First-principles data

With PBEsol, we obtain for a Mg-on-Mo substitution in tetragonal molybdenum disilicide (remark: not checked against measurements) a relaxation volume of 5.7 Å³, a slope of the formation energy with tensile biaxial strain in the (001) plane of -138 meV/% and a slope of the formation energy with tensile strain under uniaxial stress along [100] of -51 meV/%. Calculations on a substitutional S atom in diamond cubic silicon (minimum-energy configuration at every charge state) with r2SCAN yield a relaxation volume (charge 0) of -1.1 Å³, a slope of the formation energy with tensile biaxial strain in the (001) plane (charge 0) of 9 meV/% and a slope of the formation energy with tensile strain under uniaxial stress along [110] (charge 0) of 4 meV/%.